DFT results

S diffusion along the Σ5 (310)[001] symmetric tilt grain boundary in fcc Rh / r²SCAN (remark: this method missed its lab check) / ΔE_seg (reference: most stable solute site in bulk Rh, negative = segregation favored): -1.83 eV